First-principles data

MnFe3PdPt5 (Pmm2) / PBEsol+SOC (remark: not the ground state) / electronic density of states near the Fermi level (within about 0.2 eV) 0.924 states/eV per atom / largest local spin magnetic moment μ_spin 3.527 Bohr magnetons / magnitude of the largest atomic orbital magnetic moment 0.065 Bohr magnetons
ScSe3 (Cmcm), +2.4% [010] uniaxial strain, lateral dimensions fixed / r²SCAN+D3(BJ) / electronic density of states near the Fermi level (within about 0.2 eV) 0.155 states/eV per atom / energy relative to the unstrained structure 2.065 meV per atom / axial stress under uniaxial loading (tensile positive) 1.382 GPa